At the DFT (r2SCAN) level, FrIn(SeO4)2 (P-3) shows an occupation n_2p per O atom of 4.9 and an occupied O 2p band center relative to the valence band maximum of -1.91 eV. At the DFT (r2SCAN) level, Ba2GeSi3 (Fmmm) shows a small-sphere absorption in water over the 400–700 nm range of 21 μm²/μm³ and a small-sphere absorption in water over the 700–1350 nm range of 8.7 μm²/μm³.